First-principles data

## single Ca atom on freestanding pristine monolayer 1T-TiS2
r²SCAN+rVV10 results
remark: not checked against measurements
Eb for penetration through the sheet, from the landing site: 4.52 eV

## a-In–Ga–Zn–O with cation ratio In:Ga:Zn = 5:1:3, O atom (bonded to 3 In; 2.00 Å from the defect) at interstitial H (charge +1; as a hydroxyl; nearest metals In at 2.6 Å, Zn at 2.6 Å, In at 2.6 Å, In at 2.6 Å and In at 2.7 Å)
r2SCAN meta-GGA results
remark: not checked against measurements; a learned potential made the glass; without the cell's charged background, about 0.2 eV higher per unit of positive charge; with the core hole its sign may differ
initial-state O 1s core-level shift (CLS) from the mean O binding energy in the defect-free film: -0.28 eV
O 1s binding energy shift without final-state effects, relative to the same atom in the absence of the defect: 0.12 eV